Calculations on 6H-SiC in P63mc (+0.5% biaxial strain in the (0001) plane) with PBE yield a harmonic mean of the directional hole effective masses of 0.613 m0, an E_strained − E_unstrained of 0.913 meV per atom and an average of the two in-plane principal stresses (tension taken as positive) of 2.835 GPa. Experimentally, unstrained SiC (6H, P63mc) has a hole mass of 1 m_e (single overall value).